First-principles data

Crystal; Space group; System; Functional; Remark; Result
Pt; -; substitutional Cr dopant (CrPt); GGA-PBEsol; this method missed its lab check; triply degenerate eigenvalue of the elastic dipole tensor (> 0 for dilatation of the crystal) -4.8 eV
BN; F-43m; B interstitial (B_i), most stable configuration of each charge state; r²SCAN; not checked against measurements; principal value of the isotropic elastic dipole tensor, P, for q = +3 and EF = E_VBM (positive = expansive) 20.2 eV
zinc-blende SiC; -; B-for-Si substitution (BSi), most stable configuration of each charge state; HSE; not checked against measurements; principal value of the isotropic elastic dipole tensor, P, for q = -1 and EF = E_VBM (positive = expansive) -9.0 eV
MgO; Fm-3m; interstitial F, in the lowest form on its migration path; r²SCAN; not checked against measurements; principal value of the isotropic elastic dipole tensor, P, for q = -1 and EF = E_VBM (positive = expansive) 20.0 eV